r²SCAN+D4 predicts that a neutral Zn vacancy (6-fold site) in Zn13Al2 (space group R-3m) (30-atom cell) has a mean density of states in a window of roughly ±0.4 eV centred on EF of 0.332 states/eV per atom.

HISS+SOC gives RuCo₃Si₈ (space group Fmmm) a mean density of states in a window of roughly ±0.4 eV centred on EF of 0.302 states/eV per atom.